{"compound": "YSiTe3", "space_group": "P-31m", "method": "HSE06+D3(BJ)", "calculated largest energy gap near the Fermi level [eV]": 1.504, "calculated E_LUMO − E_HOMO [eV]": 1.504}
{"compound": "Ca3PCl3", "space_group": "Pm-3m", "method": "LC-ωPBE", "calculated band-gap energy [eV]": 7.72}
{"compound": "Cd4ZnSSe4", "space_group": "No. 160", "method": "PET-MAD-S 1.6 (machine-learned potential)", "bulk elastic modulus [GPa]": 52}
{"compound": "ordered In0.5Ga0.5P", "space_group": "No. 166", "system": "Hg atom occupying an In lattice site (Hg(In)), site fraction 1/8", "method": "DFT (LDA)", "remark": "doubtful: the moment doesn't fit the electron count, so bands are partly filled on this k-mesh", "calculated E_LUMO − E_HOMO [eV]": 0.000}
{"compound": "PtBiSb", "space_group": "No. 198", "system": "neutral antisite Pt on the Bi sublattice (Pt(Bi)), 24-atom supercell", "method": "DFT-r2SCAN", "density of states within about 0.4 eV of the Fermi energy [states/eV per atom]": 0.308}
{"compound": "Zr2Ta2WC5", "space_group": "No. 12", "method": "DFT-PBEsol", "density of states within about 0.4 eV of the Fermi energy [states/eV per atom]": 0.332}
{"compound": "Y3Si", "system": "(010) film, about 14 Å thick, with Lu for the outermost Y", "method": "DFT-HSE06", "remark": "doubtful: this k-mesh is coarse for a metal", "workfunction [eV]": 3.25}
{"compound": "YSc3GeBiTe2", "space_group": "No. 6", "method": "DFT-r2SCAN", "density of states within about 0.4 eV of the Fermi energy [states/eV per atom]": 0.360, "arithmetic mean of the Voigt and Reuss shear moduli [GPa]": 41.23, "polycrystalline Young's modulus (Hill) [GPa]": 102.3, "mixing energy relative to Sc4GeBiTe2 and Y4GeBiTe2 in the P2/m structure [meV atom⁻¹]": 16.75, "Poisson's ratio (Voigt–Reuss–Hill average)": 0.241, "polycrystalline P-wave velocity [km s⁻¹]": 4.465}
{"compound": "Ti3Fe5RuSiGe2", "space_group": "No. 8", "method": "DFT-HSE06", "E_f [eV per atom]": -0.30}
{"compound": "Nb5W3", "space_group": "No. 123", "system": "(110) surface, t_film = 9.1 Å", "method": "r²SCAN+SOC", "workfunction [eV]": 4.59}
{"compound": "TaSi2 (tantalum disilicide)", "space_group": "No. 153", "system": "Cu atom occupying a Ta lattice site (Cu(Ta)), site fraction 1/9", "method": "DFT-r2SCAN", "cell length a [Å]": 4.752, "lattice parameter c [Å]": 6.586, "mean dopant–neighbour distance over the 10 closest atoms [Å]": 2.673, "change in cell volume per atom [%]": -0.313}
{"compound": "MgRuO4", "system": "(001) film, slab thickness of about 10 Å, indexed in the ordered cell, O atoms nearest the surface replaced with S", "method": "DFT-PBEsol", "remark": "doubtful: the cells may be in different spin or electronic states, so their differences needn't come from the stated change", "density of states within about 0.2 eV of the Fermi energy [states/eV per atom]": 0.403}